First-principles data

- monoclinic ZrO$_2$, Cl incorporated on the O sublattice ($\mathrm{Cl_{O}}$), charge +2, spin 1/2, on the O site with 3 Zr at a mean 2.09 Å, about C1 symmetry, nucleus: Zr with 7 O at 2.06 to 2.30 Å and 1 Cl at 2.95 Å, 2.19 Å from the atom with the most spin: DFT-HSE06 (remark: this charge is never the stable one; the isotropic part lacks core polarization) axial ⁹¹Zr hyperfine coupling b (A∥ = a + 2b) 0.36 MHz
- ordered Hf$_{0.5}$Zr$_{0.5}$O$_2$ in Pc, #7, O vacancy adjacent to a Hf vacancy ($\mathrm{V_{O}}$–$\mathrm{V_{Hf}}$), polar orthorhombic phase, Hf and Zr in alternate (001) planes, charge -3, spin 1/2, on the O site with 2 Hf and 1 Zr at a mean 2.11 Å, about C1 symmetry, nucleus: Zr with 6 O at 2.02 to 2.28 Å, with the most spin: DFT-HSE06 (remark: hardly checked against measurements for such a metal; the orbital term is left out, and may be large; the isotropic part lacks core polarization) axial ⁹¹Zr hyperfine coupling b (A∥ = a + 2b) -13.2 MHz